| crystal | space group | system | functional | remark | result |
|---|---|---|---|---|---|
| Nb3Al | Pm-3n | free-standing 1.02 nm diameter [100] nanowire, 24 atoms per repeat, as Al6Nb18 | r²SCAN | magnetic here, unlike the bulk, perhaps spuriously | largest atomic magnetic moment 0.48 μB; lowest atomic magnetic moment (negative if opposed to the largest) -0.18 μB; net sum of the atomic magnetic moments (per 24-atom cell) 2.23 μB |
| O-attack of NH2OH on the Si–N bond of Si(NH2)2(OH)–NHSiH3 (Si3N4 cluster model) in aqueous solution, cleaving that bond | - | plus 3 explicit H2O, etchant conc. 1 M, proceeding associatively | ωB97M-V/SMD//B3LYP-D4 | this method missed its lab check; no saddle was found, so a constrained structure stands in for it | electronic energy of the fourth transition state relative to the separated reactants (Si-N breaks and H transfer) -12.6 kJ/mol |
| reaction Ti(N(CH3)2)3(Cp)* → Ti(N(CH3)2)3* + (Cp)* on Si-terminated C54-TiSi2(111) precovered with 4.4 I per nm² | - | surface cell area 1.82 nm² | r2SCAN+rVV10//rev-vdW-DF2 | the same calculation in rev-vdW-DF2 missed its lab check on clean surfaces' barriers; the layer rearranges into a higher form than its reference, and a lower one may exist; only an estimate, as no saddle converged; it binds differently on the clean surface | energy of the transition state less that on the clean surface, both relative to the gas 1.14 eV |
| reaction Rh(acac)(cod)* → Rh(cod)* + acac* on Rh(111) precovered with 5.7 CO per nm² | - | 1.57 nm² cell, acac: acetylacetonate, cod: 1,5-cyclooctadiene | RPBE//rev-vdW-DF2 | DFT didn't follow the whole path | energy of the transition state relative to the gas-phase reactant 1.38 eV |
| zinc-blende AsGa | - | V_Ga–As_Ga pair, charge 0, spin 1/2, about C1 symmetry, nucleus: As with 3 Ga at 2.42 to 2.45 Å, 3.66 Å from the atom with the most spin | PBEsol on HSE06 geometries | probably depends on the cell's size | net spin on the atom (in its Voronoi cell) 0.035 electrons |
| amorphous form of HfF4 | - | ligand transfer F* + HBr → Br* + HF, which hands Br to a top Hf atom (originally bonded to 6 F), 1.39 nm² surface cell | transition-state theory on HSE06-D3(BJ)//r2SCAN+rVV10 | r2SCAN+rVV10 missed its lab check on barriers; one site of one small amorphous model; the products lie above the transition state | log10 of the rate of crossing the barrier in s⁻¹ (from the gas at 1 Torr, per free site, 150 °C) 2.7; log10 of the rate of crossing the barrier in s⁻¹ (from the gas at 1 Torr, per free site, 250 °C) 2.6; log10 of the rate of crossing the barrier in s⁻¹ (from the gas at 1 Torr, per free site, 350 °C) 2.5; log10 of the rate constant of crossing the barrier in s⁻¹ (from the adsorbed state, 150 °C) 8.2; log10 of the rate constant of crossing the barrier in s⁻¹ (from the adsorbed state, 250 °C) 9.1; log10 of the rate constant of crossing the barrier in s⁻¹ (from the adsorbed state, 350 °C) 9.7 |
| α-cristobalite SiO2(101) surface with 4.9 single silanol groups per nm² | - | band of the O-C stretch of CH3 bonded to O (mixed with the bend of OH bonded to Hf and Si; the lower in wavenumber of 2 such; one mode per cell) at the reacting site after the step O-Hf(OMe)3* + H2S → O-Hf(OMe)2(SH)* + MeOH (earlier: Hf(OMe)4 monomer binds at O-H and loses OMe as MeOH), cell area 1.6 nm² | rev-vdW-DF2 | such values missed their lab check in r2SCAN+rVV10; the product may have lower forms | harmonic wavenumber 1071 cm-1 |
| GaN(0001), with NH2 on three in four of the top Ga atoms and NH3 on the rest | - | O atom (in CHO2, which has no bond to the surface; bonded to C; accepting 2 H bonds from N; one of 2 alike) of reacted HCOOH (split into CHO2 (with no bond to the surface) and H (on N)), coverage 0.95 per nm² | HSE06 ΔSCF on r2SCAN+rVV10 geometries | not checked against measurements; the slab has an unscreened polarization field; other products may be lower | core-level O 1s binding-energy shift (relative to O bonded to C in gaseous HCOOH) -4.13 eV |
| carbon interstitial close to the SiO2/Si3N4 interface | - | 1.3 Å into the amorphous SiO2 from interface 2, bonded to 1 N + 1 O + 1 Si at charge +2, bonded to 1 O + 2 Si at charge -2 | HSE06 | one site in one model; its depth differs with its charge | net spin moment (charge state +1) 1 μB; length of the C atom's shortest bond, to O (charge state +1) 1.318 Å; intrinsic atomic orbital (IAO) charge of the C atom (charge state +1) -0.05 e; largest Hirshfeld spin of one atom, on C (charge state +1) 0.50 μB |
| AlN | P63mc | Cr on Al's site at the threading mixed (a+c) dislocation, Burgers vector 1/3⟨11-23⟩, line along [0001], glide plane (1-100), lowest core structure found, one defect per 10.0 Å of line | r²SCAN | - | distance from Cr to its nearest atom (in the bulk, charge 0) 1.96 Å; Löwdin charge of Cr (in the bulk, charge 0) 1.32 e; Hirshfeld moment of Cr (in the bulk, charge 0) 2.60 μB; relaxation volume (in the bulk, charge 0) 2.9 Å³ |
| bare Si(100) p(2x2) slab with tilted dimers | - | one impact of a neutral 50 eV Kr atom, incident at 90° to the surface plane, undeflected path 1.79 and 0.84 Å from Si atoms at the top and 1.4 Å below it, respectively, target temperature 0 K, depth increasing inward from the highest host atom | r2SCAN molecular dynamics | one trajectory, not a mean | distance from the projectile to its nearest atom (at 1.2 fs) 3.86 Å; distance from the projectile to its nearest atom (at 7.3 fs) 3.30 Å; distance from the projectile to its nearest atom (at 13.3 fs) 2.78 Å; distance from the projectile to its nearest atom (at 19.5 fs) 2.36 Å; distance from the projectile to its nearest atom (at 25.7 fs) 2.10 Å; distance from the projectile to its nearest atom (at 32.3 fs) 1.93 Å |
| aqueous cleavage of the Si-Ge bond of Si(OH)-Ge at a corner of a ten-atom cage cut from silicon and capped with H, as on a (111) face, with Si elsewhere (a cluster model of SiGe) by water | - | adduct-free direct route in pure H₂O, 3 explicit waters in addition to the reactants | LC-ωPBE-D3(BJ)/SMD//B3LYP-D4 | this method missed its lab check; the change with temperature is unreliable; ωB97M-V's barriers for Ge and SiGe are far above those from measured etch rates | log10 of the Eyring rate per bond in s⁻¹ (80 °C, in pure water) -1.9; log10 of the Eyring rate per bond in s⁻¹ (160 °C, in pure water) -0.8 |
| monoclinic β-Ga2O3 (C2/m) with 1.67% of the Ga atoms replaced by Ce (6.3×10²⁰ cm⁻³) | - | neutral dopant in a periodic supercell, site coordinated by 6 O, undoped r2SCAN lattice parameters, without SOC | r²SCAN | not checked against measurements; dopant states pin the Fermi level, so the carrier count is an estimate | Fermi level above the conduction band edge 0.393 eV |
| β-N4Si3 | - | Hf_Si–C_Si pair, spin-polarized, total moment 1 μB at charge state +1 and 0 μB at charge state 0, not the lowest-energy structure but a metastable one at charge state 0 | HISS | this method missed its lab check | transition level above valence band (+1/0) 1.57 eV; transition level below conduction band (+1/0) 5.05 eV |
| cubic W | Im-3m, No. 229 | Sc solute substituting for W at the 71° mixed dislocation with Burgers vector 1/2⟨111⟩, b = 1/2⟨111⟩, ξ ∥ ⟨111⟩, (110) glide plane, defect repeated periodically every 8.2 Å along the line | GGA-PBEsol | - | distance from Sc to its nearest atom (in the bulk) 2.77 Å; Löwdin charge of Sc (in the bulk) 0.16 e |
| the aqueous cleavage of the Si-Ge bond of SiH2(GeH3)-GeH3 (a cluster model of SiGe) by OH⁻ | - | 2 further explicit waters, etchant at 1 mol/L, associative path | ωB97M-V/SMD//B3LYP-D4 | this method missed its lab check | electronic energy of the product complex relative to the separated reactants -109.0 kJ/mol |
| orthorhombic MoN | Pnma, No. 62 | Cd dissolved, rich limits from the elemental reference phases or the onset of spontaneous vacancy formation, neglecting secondary compound phases | optB86b-vdW on r2SCAN geometries | not checked against measurements; the perfect host can distort, which makes this less sure; this route is in doubt | equilibrium activation energy of diffusion as an interstitial, from its most stable site (Mo-rich) 10.17 eV; equilibrium activation energy of diffusion as an interstitial, from its most stable site (N-rich) 11.24 eV |
| Si0.5Ge0.5(100), with OH on each dimer's Si and H on its Ge, on alternate sides of the row | - | band of the Si-O stretch of O bonded to Hf and Si (mixed with the symmetric N-C stretch of CH3 bonded to N; Hf-O stretch of O bonded to Hf and Si; one mode per cell) at the reacting site after the step O-H* + Hf(NMe2)4 → O-Hf(NMe2)3* + HNMe2, 1.2 nm² cell | GGA-PBEsol | not checked against measurements; one random arrangement of the alloy; the product may have lower forms; rough, from few k-points | infrared intensity (per cell, summed over both in-plane directions) 15 km/mol |
| single cobalt adatom at an A-type step, with its square microfacet, on Ag(111) | - | - | transition-state theory on PBEsol with r2SCAN+rVV10's prefactor | the same calculation in r2SCAN+rVV10 missed its lab check on barriers; the prefactor is assumed, and may be tenfold off | rate per path of descending the step by exchange (25 °C) 2.2e+08 s⁻¹; rate per path of descending the step by exchange (100 °C) 1.4e+09 s⁻¹; rate per path of descending the step by exchange (250 °C) 1.1e+10 s⁻¹; rate per path of descending the step by exchange (400 °C) 3.6e+10 s⁻¹ |
| individual S atom on the (110) surface of Cu | - | - | transition-state theory on RPBE with r2SCAN+rVV10's prefactor | the same calculation in r2SCAN+rVV10 missed its lab check on barriers | rate per path of hopping in the easiest direction (25 °C) 5.9e+06 s⁻¹; rate per path of hopping in the easiest direction (100 °C) 8.3e+07 s⁻¹; rate per path of hopping in the easiest direction (250 °C) 1.7e+09 s⁻¹; rate per path of hopping in the easiest direction (400 °C) 8.8e+09 s⁻¹ |
| amorphous In-Ga-Zn oxide (In:Ga:Zn = 3:1:1) | - | O atom (bonded to 2 In and 1 Zn; 2.22 Å from the defect) at an O vacancy (charge +2; the missing O was bonded to 2 In and 2 Zn; nearest metals Zn at 2.1 Å, In at 2.2 Å, In at 2.4 Å, Zn at 3.1 Å and In at 3.8 Å) | LAK on r2SCAN geometries | such values missed their lab check; a learned potential made the glass | quadrupole coupling C_Q of ¹⁷O 5.34 MHz |
| dangling bond of O3≡Si• type near the SiO2/Si0.5Ge0.5(001) interface (Si0.5Ge0.5 strained to Si) | - | 3.6 Å into the amorphous SiO2 from interface 2, total charge 0, reaction: Si• + NH3 → Si-NH2 + H | r2SCAN+rVV10 | one path at one site in one model; the bonds that change differ from those named; an end point may not be fully relaxed; more than one step, with one saddle converged; the products have a lower arrangement; not checked against measurements | reverse barrier 0.10 eV |
| Ni growth on Ni(111) by thermal ALD, half-cycle A: NiCl2, half-cycle B: (CH3)3CNH2 | - | doses: 10 Pa for 2 s then 100 Pa for 10 s, with 5 s purges | a mean-field microkinetic model on rev-vdW-DF2 (worse than guessing on published processes) | this model missed its lab check; growth may be false or begin too cold, as the functionals may put it too far downhill; by-products leave only because the model's crowding weakens their binding; unlimited, CVD-like growth from an endless supply of gas, with solid C favoured | net Ni growth per cycle (400 °C) 2.1 atoms/nm² |
| the transition state in the aqueous cleavage of the Si-Ge bond of SiH2(GeH3)-GeH3 (a cluster model of SiGe) by water | - | 1 further explicit water, in pure water, direct path with no adduct; at this point: Si-O forms, Si-Ge breaks and H transfer | B3LYP-D4/C-PCM | - | Si-Ge distance (bond to the leaving group) 3.038 Å; magnitude of the imaginary frequency 122 cm-1; Si-O distance (forming bond) 1.767 Å; angle between the forming bond and the bond to the leaving group 78 degrees |
| cyclo[C(CH3)(NCH3)N(CH3)SiH] adsorbed on Ni/Si-terminated NiSi(010) (axes b < a < c) | - | - | rev-vdW-DF2 | some starts fell apart, so it may be short-lived | Si-N bond length within the adsorbate 1.92 Å |
| α-Al2O3 | R-3c | Ga on Al's site next to interstitial H, net spin 1 μB at charge 0 and 0 μB at charge -1 | HISS | one charge is never the lowest (negative U); this method missed its lab check | transition level above valence band (0/-1) 5.20 eV; transition level below conduction band (0/-1) 4.24 eV |
| amorphous Ga-Zn mixed oxide with a molar Ga-to-Zn ratio of 2:1 | - | O atom (bonded to 1 Ga and 2 Zn; 2.99 Å from the defect) at interstitial H (charge +1; as a hydroxyl; nearest metals Ga at 2.3 Å, Zn at 2.4 Å, Ga at 2.5 Å, Ga at 2.5 Å and Zn at 2.6 Å) | r²SCAN | not checked against measurements; a learned potential made the glass; without the cell's charged background, about 0.2 eV higher per unit of positive charge; with the core hole its sign may differ | initial-state O 1s binding-energy shift (relative to its element's mean in the defect-free film) -0.46 eV; initial-state O 1s binding-energy shift (relative to the same atom without the defect) 0.13 eV |
| monoclinic GaInO4Zn | P2/m, No. 10 | Zn_Ga–W_In pair, Ga and Zn ordered in rows, charge +1, spin 1/2, on the In site with 6 O at a mean 2.19 Å, about C1 symmetry, nucleus: Ga with 5 O at 1.86 to 2.12 Å, 3.64 Å from the atom with the most spin | r2SCAN on HSE06 geometries | - | quadrupole coupling eQVzz/h of ⁶⁹Ga 17.6 MHz; net spin on the atom (in its Voronoi cell) 0.003 electrons |
| reaction of WCl6 with CH3CH2OH to form W(CH3CH2O)Cl5 and HCl in the gas phase | - | - | ωB97X-D3(BJ) | - | reaction entropy at 298 K and 1 bar -6.1 J/(mol K); zero-point contribution to the reaction enthalpy -9.4 kJ/mol |
| surface reaction Co(CH2CHCH2)(CO)3* → Co(CH2CHCH)(CO)3* + H* on CoSi (100), Co/Si-terminated, carrying 15.4 H per nm² beforehand | - | surface cell area 1.56 nm² | r2SCAN+rVV10//rev-vdW-DF2 | the same calculation in rev-vdW-DF2 missed its lab check on clean surfaces' barriers; an adsorbed state may be short-lived; the slab's lower magnetic state isn't used | activation barrier from the adsorbed reactant 0.69 eV |
| cubic CoSi2 | Fm-3m, No. 225 | vacancy-assisted Y migration, substitutional on the Co site, paired with V_Co | optB86b-vdW on r2SCAN geometries | the same calculation in r2SCAN missed its lab check | activation energy of diffusion at a fixed vacancy concentration 1.02 eV |
| amorphous In-Ga-Zn oxide (In:Ga:Zn = 10:1:1) | - | In atom (with a share of the trapped electrons; neighbours O at 2.13, 2.19, 2.30, 2.35 and 2.58 Å; nearest metal In at 3.20 Å; 2.01 Å from the defect) at an O vacancy (charge 0; the missing O was bonded to 4 In; nearest metals In at 1.8 Å, In at 2.0 Å, In at 2.4 Å, In at 2.7 Å and In at 3.9 Å) | r2SCAN ΔSCF | not checked against measurements; a learned potential made the glass | core-level In 3d binding-energy shift (relative to its element's mean in the defect-free film) 0.07 eV |